Simulation summary

When a CuInP2S6-type monolayer of CuBiP2S6 at the transition state of uniform reversal with its dipole opposite to the polar form's (polar form with dipole up, applied vertical field D/ε0, positive upward, atoms fixed) is calculated with r²SCAN+rVV10 (remark: not checked against measurements), the energy relative to its polar form at -2 V/nm is 173.50 meV per 10-atom cell, the energy relative to its polar form at -1 V/nm is 180.00 meV per 10-atom cell, the energy relative to its polar form at -0.4 V/nm is 183.97 meV per 10-atom cell, the energy relative to its polar form at 0 V/nm is 186.65 meV per 10-atom cell, the energy relative to its polar form at 0.4 V/nm is 189.35 meV per 10-atom cell and the energy relative to its polar form at 1 V/nm is 193.45 meV per 10-atom cell.